Calculated properties

| formula | case | theory | remark | result |
|---|---|---|---|---|
| Ru(cyclo[CH2CHCHCHCHCH])(CO)3 adsorbed on Al/Ru-terminated RuAl(110) | - | rev-vdW-DF2 | this method missed its lab check; a ligand is bound by another atom than usual | formation energy (against Ru(s), CH4(g), H2O(g) and H2(g)) 8.54 eV |
| CuH adsorbed on Al/Cu-terminated η2-CuAl(001) (axes b < c < a) | - | rev-vdW-DF2 | this method missed its lab check | formation energy (against Cu(s) and H2(g)) -0.18 eV |
| CH3CH2C on Si-terminated Mo5Si3(110) | - | r2SCAN+rVV10//rev-vdW-DF2 | the same calculation in rev-vdW-DF2 missed its lab check | formation energy (against CH4(g) and H2(g)) 2.14 eV |
| adsorbed CH2 on a molybdenum (110) surface already covered with 1.7 ethylbenzene molecules per square nanometer | 1.75 nm² cell, PhEt: ethylbenzene | RPBE//rev-vdW-DF2 | the same calculation in rev-vdW-DF2 missed its lab check on clean surfaces; the search may have missed a lower arrangement of the layer | formation energy (against CH4(g) and H2(g)) 0.81 eV |